First-principles data

We ran r²SCAN on the (110) surface of Hf3C2N (I4/mmm) and found that its surface energy per unit area is 1.72 J m⁻².

When a (101)-oriented surface of HgCaSrGe (No. 129) is calculated with r²SCAN, the surface energy per unit area is 0.62 J m⁻².

When a (041)-oriented surface of W2TaB (No. 63) is calculated with r²SCAN, the surface energy per unit area is 3.96 J m⁻².

When a (112)-oriented surface of ZnAs2 (No. 92) is calculated with r²SCAN+rVV10, the surface energy per unit area is 0.79 J m⁻².

We ran r²SCAN+rVV10 on the (11-20) surface of InSnBi (P63/mmc) and found that its surface energy per unit area is 0.52 J m⁻².

When a (010)-oriented surface of Cd4Te3Se (No. 25) is calculated with r²SCAN+rVV10, the surface energy per unit area is 0.38 J m⁻².

We ran r²SCAN on a (1-10)-oriented surface of AlZnCd2Si2As5Se (No. 1) and found that its surface energy per unit area is 0.55 J m⁻².

We ran r²SCAN on the (20-1) surface of GeSi (P21) and found that its surface energy per unit area is 1.34 J m⁻².

When a (311)-oriented surface of Sn2CuCa6N (No. 225) is calculated with r²SCAN, the surface energy per unit area is 0.70 J m⁻².

We ran r²SCAN on the (001) surface of LiHf3N4 (I4/mmm) and found that its surface energy per unit area is 1.48 J m⁻².

When a (103)-oriented surface of Al4Si3O12 (No. 98) is calculated with r²SCAN, the surface energy per unit area is 1.25 J m⁻².

We ran r²SCAN+rVV10 on the (42-1) surface of Ti3Ru3AsP2 (Cm) and found that its surface energy per unit area is 1.91 J m⁻².

We ran r²SCAN on a (310)-oriented surface of Ni6La6P17 (No. 217) (NM calculation) and found that its surface energy per unit area is 1.23 J m⁻².

We ran r²SCAN+U on a (22-1)-oriented surface of CrCoB2O6 (No. 15) and found that its surface energy per unit area is 0.89 J m⁻².

When the (10-12) surface of Cu2Mg2CdTe4 (P-3m1) is calculated with r²SCAN+rVV10, the surface energy per unit area is 0.40 J m⁻².

When a (100)-oriented surface of Ag3CuMg4Sb4 (No. 120) is calculated with r²SCAN+rVV10 (remark: may be polar), the surface energy per unit area is 0.77 J m⁻².